Simulation summary

- IrY₆O₁₂ [R3̄], Lu at the Y position, 1/12 substitution: vdW-DF2 net spin moment of the cell 5.998 μB, largest spin moment on one atom 1.572 μB